| compound | symmetry | system | theory | remark | result |
|---|---|---|---|---|---|
| Li2PbF6 | P321 | - | r²SCAN | - | formation enthalpy -2.60 eV atom⁻¹ |
| Zr2Mo2CrC5 | R3m | - | r²SCAN | - | average volume per atom 11.0 Å³ per atom |
| Cd2Hg2ZnSe3S2 | Cm | - | HSE06 | - | calculated direct band gap 1.000 eV |
| ZrPo | P63/mmc | +1% uniaxial strain along [1-100] | GGA-PBEsol | doubtful | average Fermi velocity 3.530 10⁵ m/s |